Q: What does r2SCAN give for Ir₂PtNiSi₄ (Pm, monoclinic) (biaxially strained by -1% in the (100) plane)?
A: The d_max from Ir to its first coordination shell is 2.916 Å and the perpendicular strain ε⊥ along the (100) normal is 0.682 %.

Q: What does r2SCAN give for IrMoO₅ (Amm2, orthorhombic) (biaxially strained by +2.4% in the (001) plane)?
A: The d_max from Ir to its first coordination shell is 2.049 Å and the perpendicular strain ε⊥ along the (001) normal is -0.890 %.

Task: estimate the r2SCAN result for IrPdSi₂ (Pmn2₁, orthorhombic) (biaxially strained by -1.5% in the (001) plane).
Answer: d_max from Ir to its first coordination shell 2.996 Å and perpendicular strain ε⊥ along the (001) normal 1.303 %

Q: What does r2SCAN give for NbRu₂IrO₈ (Imm2, orthorhombic) (P = 2.5 GPa)?
A: The d_max from Ir to its first coordination shell is 1.992 Å and the change in cell volume is -0.910 %.

Task: estimate the PBE result for IrNi₂Au (Pmmm, orthorhombic) (P = 4.5 GPa).
Answer: d_max from Ir to its first coordination shell 2.769 Å and change in cell volume -2.163 %

Task: estimate the PBEsol result for IrPtSi₂ (P2₁/m, monoclinic) (biaxially strained by -0.75% in the (100) plane).
Answer: d_max from Ir to its first coordination shell 2.961 Å and perpendicular strain ε⊥ along the (100) normal 0.475 %

Task: estimate the r2SCAN result for Ir₂Pt₂GeSi₃ (Pm, monoclinic) (biaxially strained by +2% in the (001) plane).
Answer: d_max from Ir to its first coordination shell 3.060 Å and perpendicular strain ε⊥ along the (001) normal -1.712 %

Q: What does PBEsol give for IrCoSi₂ (P2₁, monoclinic) (+2.4% axial strain in the [001] direction)?
A: The d_max from Ir to its first coordination shell is 2.874 Å and the average transverse strain is -0.830 %.

Q: What does r2SCAN give for TaRuIrCo (Pmmm, orthorhombic) (biaxially strained by -0.5% in the (100) plane)?
A: The d_max from Ir to its first coordination shell is 2.695 Å and the perpendicular strain ε⊥ along the (100) normal is 0.543 %.

Q: What does PBEsol give for Pt₃IrGe₂Si₂ (Pm, monoclinic) (biaxially strained by +3% in the (010) plane)?
A: The d_max from Ir to its first coordination shell is 3.084 Å and the perpendicular strain ε⊥ along the (010) normal is -3.696 %.

Task: estimate the PBEsol result for Ti₄Ir₇Co (C2/m, monoclinic) (P = 10 GPa).
Answer: d_max from Ir to its first coordination shell 2.989 Å and change in cell volume -3.415 %

Q: What does PBE give for IrNi3Si4 (Pm) (-2% biaxial strain in the (100) plane)?
A: The d_max from Ir to its first coordination shell is 2.787 Å and the perpendicular strain ε⊥ along the (100) normal is 2.061 %.

Q: What does PBE give for IrCo₅ (Amm2, orthorhombic)?
A: The d_max from Ir to its first coordination shell is 2.591 Å.

Task: estimate the PBE result for W2IrAg (Pmm2) (at 12 GPa).
Answer: d_max from Ir to its first coordination shell 2.819 Å and change in cell volume -4.014 %

Q: What does PBE give for FeIrP (Amm2) (-2% biaxial strain in the (001) plane)?
A: The d_max from Ir to its first coordination shell is 3.134 Å and the perpendicular strain ε⊥ along the (001) normal is 2.695 %.

Q: What does PBEsol give for TiIr₃O₈ (C2/m, monoclinic) (P = 2.5 GPa)?
A: The d_max from Ir to its first coordination shell is 2.006 Å and the change in cell volume is -0.894 %.

Task: estimate the PBEsol result for Ir₂Co₃Ni (C2/m, monoclinic) (+2.4% axial strain in the [001] direction).
Answer: d_max from Ir to its first coordination shell 2.689 Å and average transverse strain -0.645 %

Task: estimate the r2SCAN result for IrAgCuIn (Pmmm, orthorhombic) (biaxially strained by -1.5% in the (001) plane).
Answer: d_max from Ir to its first coordination shell 2.870 Å and perpendicular strain ε⊥ along the (001) normal 1.670 %

Task: estimate the PBE result for Ru3Ir (Pmm2) (+1.5% biaxial strain in the (001) plane).
Answer: d_max from Ir to its first coordination shell 2.769 Å and perpendicular strain ε⊥ along the (001) normal -0.909 %

Task: estimate the PBEsol result for IrCoAl₄ (Cmmm, orthorhombic).
Answer: d_max from Ir to its first coordination shell 2.709 Å

Task: estimate the r2SCAN result for IrCu3Al8 (C222) (+2% biaxial strain in the (001) plane).
Answer: d_max from Ir to its first coordination shell 2.599 Å and perpendicular strain ε⊥ along the (001) normal -1.947 %

Q: What does PBE give for IrIn₂ (Fddd, orthorhombic) (biaxially strained by -0.8% in the (010) plane)?
A: The d_max from Ir to its first coordination shell is 2.912 Å and the perpendicular strain ε⊥ along the (010) normal is 0.797 %.

Task: estimate the PBEsol result for IrCo₃ (Cmmm, orthorhombic) (biaxially strained by +1.5% in the (001) plane).
Answer: d_max from Ir to its first coordination shell 2.570 Å and perpendicular strain ε⊥ along the (001) normal -0.845 %

Task: estimate the PBEsol result for TiIrO₄ (Cmmm, orthorhombic) (+1.5% axial strain in the [001] direction).
Answer: d_max from Ir to its first coordination shell 1.984 Å and average transverse strain -0.510 %